Computed values

According to DFT-r2SCAN, Li2CaEuF8 (I-4) has a saturation magnetic polarisation J_s of 0.40 T. At the r²SCAN+rVV10 level, C11H9CdN7O4 (P-1) shows a volume per atom of 10.2 Å³ per atom.